Computed values

Calculations on C2 N4 O4 S3 (space group No. 15) with r²SCAN+D3(BJ) yield a hole mass (harmonic mean over directions) of 3.284 m_e.